Within r2SCAN, Li substituting for Ga (14-fold site) in ScCoGa3 (Pm-3m) (1 in 18) is found to have a substitution energy E_sub of -0.34 eV.

Within HSE06, Ga substituting for Si in SnGe3Si2N8 (R-3m) (1 in 4) (remark: doubtful: it includes the strain energy of another functional's geometry) is found to have a substitution energy E_sub of 2.90 eV.

Within r2SCAN, a tellurium substitutional on sulfur (site 2 of 4) in Hg1 S3 Zn2 (R3) (1 in every 24 substituted) is found to have a substitution energy E_sub of 0.79 eV.

Within r2SCAN+SOC, a niobium substitutional on tungsten (site 1 of 3) in Rh5 W3 (Amm2) (1 in every 12 substituted) (remark: doubtful: it includes the strain energy of another functional's geometry) is found to have a substitution energy E_sub of -0.86 eV.

Within PBEsol, a zirconium substitutional on yttrium (next to 1 Bi, 2 P and 3 Te) in Bi1 P2 Te3 Y6 (P-1) (1 in every 18 substituted) is found to have a substitution energy E_sub of 1.25 eV.

A silicon substitutional on indium (site 3 of 3) in ordered In0.75Ga0.25Se (P-1) (1 in every 12 substituted) was studied in rVV10 (remark: doubtful), where its substitution energy E_sub equals 1.34 eV.

A chlorine substitutional on sulfur (site 3 of 3) in Cu1 La3 S7 Si1 (P63) (1 in every 28 substituted) was studied in HSE06, where its substitution energy E_sub equals 1.19 eV.

Within PBEsol, a manganese substitutional on copper (site 2 of 2) in Ag5 Cu3 (Pmm2) (1 in every 12 substituted) is found to have a substitution energy E_sub of 0.60 eV.